First-principles data

compound & symmetry & functional & remark & formation energy [eV/atom] \\
\hline
orthorhombic Cu$_{2}$GeO$_{3}$ & Imm2, orthorhombic & HSE06 & doubtful: it relaxed to a cell whose proportions differ from the given one's by over 8% & -0.94 \\
cubic Cs$_{2}$CuI$_{6}$Ir & Fm$\bar{3}$m, cubic & MACE-MPA-0 (machine-learned potential) & - & -0.74 \\
trigonal As$_{2}$HfSb$_{2}$Zr$_{3}$ & P3m1, trigonal & HSE06 & - & -1.11 \\
trigonal CeMgP$_{2}$Pd$_{2}$ & P$\bar{3}$m1, trigonal & r2SCAN & - & -1.05 \\